{"formula": "Ba₂SbI", "sg": "P4/mmm, no. 123", "case": "under biaxial strain of +0.8% in the (001) plane", "xc": "revPBE+D3(BJ)", "lowest optical phonon at the zone centre (negative if imaginary) [cm⁻¹]": 33.38}
{"formula": "Fe7Co", "sg": "C2/m", "xc": "DFT (PBE)", "shortest distance from Co to its first shell of neighbours [Å]": 2.454, "longest distance from Co to its first shell of neighbours [Å]": 2.462}
{"formula": "Mo₃WSe₅Te₃", "sg": "P3m1, no. 156", "xc": "AM05", "remark": "doubtful", "electron effective mass [electron masses]": 0.70}
{"formula": "Pb₄Zr₂C₃Ge₃", "sg": "P3m1, no. 156", "xc": "r2SCAN meta-GGA", "formation energy [eV per atom]": 0.58}
{"formula": "BaLuNi2O5", "sg": "P4/mmm", "xc": "PBE+U", "formation energy [eV per atom]": -2.34}
{"formula": "cubic diamond (C)", "xc": "DFT (PBEsol)", "shear modulus (Hill average) [GPa]": 528.6, "Young's modulus (Hill average) [GPa]": 1139, "elastic constant C11 [GPa]": 1069, "elastic constant C12 [GPa]": 139.0, "elastic constant C44 [GPa]": 575.8, "lab value": "shear modulus 540 GPa (diamond, 298 K, polycrystalline average), Young's modulus 1100 GPa (diamond, approximate value), C11 1040 GPa (diamond, single crystal, 298 K), C12 124 GPa (cubic, single crystal), C44 576.8 GPa (diamond structure)"}
{"formula": "In2CrO6", "sg": "P-31m", "case": "+1.5% uniaxial strain along [0001]", "xc": "DFT (PBEsol)", "volume [Å³ per atom]": 11.2}
{"formula": "SnMgN₂", "sg": "P3m1, no. 156", "xc": "r2SCAN meta-GGA", "remark": "without LO-TO splitting", "highest zone-center phonon [cm⁻¹]": 676}
{"formula": "ZrSiSe₄", "sg": "P4̄m2, no. 115", "case": "under an applied pressure of 0.5 GPa", "xc": "DFT (PBE)", "density of states within about 0.2 eV of the Fermi level [states/eV per atom]": 0.174}
{"formula": "TiSc₂SrO₆", "sg": "R32, no. 155", "xc": "rigid-ion Morse (force field)", "remark": "without LO-TO splitting", "highest zone-center phonon [cm⁻¹]": 839}
{"formula": "Sn₂Si₇C", "sg": "P1, no. 1", "xc": "SevenNet-l3i5 (machine-learned potential)", "remark": "doubtful: it relaxed to a cell whose proportions differ from the given one's by over 8%", "lowest optical phonon at the zone centre (negative if imaginary) [cm⁻¹]": 53.92}
{"formula": "Zn₇Li", "sg": "P6̄m2, no. 187", "xc": "DFT (PBEsol)", "density [g/cm³]": 6.909, "mean distance to the nearest neighbour [Å]": 2.667, "lattice constant a [Å]": 2.733, "lattice constant c [Å]": 17.27, "mean distance from the Zn site to its 12 nearest neighbours [Å]": 2.703}
{"formula": "Al₂YScN₄", "sg": "P2/m, no. 10", "xc": "PET-MAD-S 1.6 (machine-learned potential)", "remark": "without LO-TO splitting", "highest zone-center phonon [cm⁻¹]": 720}
{"formula": "In₄SbAs₂P", "sg": "P4̄2m, no. 111", "xc": "GFN1-xTB (tight binding)", "volume [Å³ per atom]": 29.1}
{"formula": "NaCsF₂", "sg": "R3̄m, no. 166", "xc": "DFT (PBE)", "lowest optical phonon at the zone centre (negative if imaginary) [cm⁻¹]": 67.05}
{"formula": "Ga₂Ag₂SeS₃", "sg": "P1, no. 1", "case": "P1-type order, 58% pairs of dissimilar atoms", "xc": "MACE-MPA-0 (machine-learned potential)", "energy relative to the C2 order [meV/atom]": 68.89}
{"formula": "MnAgLiF₄", "sg": "P4₁22, no. 91", "xc": "r2SCAN meta-GGA", "calculated gap between filled and empty bands at the mesh's k-points, which can be wider than the band gap (0 if under 0.1 eV) [eV]": 1.45}
{"formula": "Hf2MnCo", "sg": "I4mm", "xc": "r2SCAN meta-GGA", "remark": "doubtful: it includes the strain energy of another functional's geometry", "energy relative to the P4/mmm order with 33% unlike pairs [meV/atom]": 5.230}
{"formula": "TiS₂", "sg": "P3̄m1, no. 164", "case": "using the SnS₂ cell parameters", "xc": "DFT-LDA", "remark": "without LO-TO splitting", "highest zone-center phonon [cm⁻¹]": 282}
{"formula": "PdMgF₄", "sg": "Cmmm, no. 65", "xc": "DFT-LDA", "density of states within about 0.2 eV of the Fermi level [states/eV per atom]": 0.879}
{"formula": "NaTl-type InNa", "xc": "r2SCAN+SOC", "lowest optical phonon at the zone centre (negative if imaginary) [cm⁻¹]": 105.0}
{"formula": "Ge₄S₃Se", "sg": "Imm2, no. 44", "xc": "PET-MAD-S 1.6 (machine-learned potential)", "remark": "doubtful: it includes the strain energy of another functional's geometry", "formation energy [eV per atom]": -0.18}
{"formula": "Na2H4NiSe2O10", "sg": "P-1", "xc": "r2SCAN0", "calculated band gap [eV]": 6.07}
{"formula": "SnSO₄", "sg": "Pnma, no. 62", "case": "under an applied pressure of 3 GPa", "xc": "rVV10", "remark": "without LO-TO splitting", "highest zone-center phonon [cm⁻¹]": 1139}